We ran r2SCAN+U on Cu2 Mn3 O24 P6 V1 in P1 and found that its electron density-of-states effective mass is 6.4 m_0, its effective density of states at the conduction band edge at 300 K is 4e+20 cm⁻³, its gap to the next-higher conduction band in the same spin channel is 0.50 eV, its ΔE from CBM to opposite-spin CBM is 0.42 eV, its hole density-of-states effective mass is 13 m_0 and its effective density of states in the valence band at 300 K is 1.2e+21 cm⁻³. We ran r2SCAN+SOC on scandium manganese silicide (Sc3Mn2Si3) in Cmcm and found that its magnetocrystalline anisotropy constant is 0.14 MJ/m³ and its MAE is 0.059 meV per magnetic atom. When AlIrO4 in Cmmm is calculated with r2SCAN, the incompressibility is 250 GPa. We ran r2SCAN+rVV10 on C10H8ClMnN3O2 in P-1 and found that its antiferromagnetic ordering temperature is 2.6 K, its mean-field critical temperature is 16 K and its Weiss temperature θ_W is -16 K. When BaNiCuP2 in I-4m2 is calculated with r2SCAN, the Ni quadrupolar coupling magnitude is 4.65 MHz, the highest-frequency Ni NQR line is 2.32 MHz, the electric field gradient V_zz at Cu is 1.14 ×10²¹ V/m², the copper electric field gradient (EFG) asymmetry parameter is 0.00, the Cu quadrupolar coupling magnitude is 6.08 MHz and the highest-frequency Cu NQR line is 3.04 MHz. When thallium lead plutonium oxide (Tl4PbPu3O12) in Im-3m is calculated with r2SCAN, the net spin moment is 0.30 μ_B/atom. We ran r2SCAN on La3TiAl8 intermetallic in R3m and found that its cell volume per atom is 21.0 A^3/atom. We ran r2SCAN+SOC on Ag2HgI4 in P-42m and found that its spin-orbit splitting energy Δ_0 of the valence band is 0.70 eV, its spin-orbit-induced spin splitting in the valence band is 0.00 meV, its spin splitting of the conduction band is 0.00 meV and its spin-splitting parameter α of the conduction band is 0.05 eV Å.